[hybrid DFT (HSE06)] triclinic Co3Ca3N5 (space group P-1, triclinic): theoretical band gap = 0.7 eV
[DFT (r2SCAN)] rhombohedral Cu3BiK2F12 (space group R-3m, rhombohedral): theoretical band gap = 0.0 eV
[r²SCAN+rVV10] monoclinic PrTlP2S7 (space group P21/c, monoclinic) (remark: 4f levels left out): theoretical band gap = 2.7 eV
[DFT (r2SCAN)] cubic RuMnTaTi (space group F-43m, cubic): theoretical band gap = 0.0 eV
[DFT (r2SCAN)] tetragonal LaCaH5 (space group I41md, tetragonal): theoretical band gap = 1.3 eV
[hybrid DFT (HSE06)] monoclinic C12H12N4 (space group C2/c, monoclinic): theoretical band gap = 1.9 eV
[hybrid DFT (HSE06)] triclinic (C8H14N2)Br2 (space group P-1, triclinic): theoretical band gap = 4.7 eV
[hybrid DFT (HSE06)] rhombohedral Np3AgTl4S8 (space group R-3m, rhombohedral): theoretical band gap = 0.9 eV
[hybrid DFT (HSE06)] orthorhombic AgTeF5 (space group Pnma, orthorhombic): theoretical band gap = 5.3 eV
[hybrid DFT (HSE06)] orthorhombic Y3BS6 (space group Cmc21, orthorhombic): theoretical band gap = 2.9 eV
[hybrid DFT (HSE06)] HT-PtTiGe: theoretical band gap = 0.0 eV
[hybrid DFT (HSE06)] tetragonal Eu2Cs3I2Br5 (space group I4/mmm, tetragonal): theoretical band gap = 3.2 eV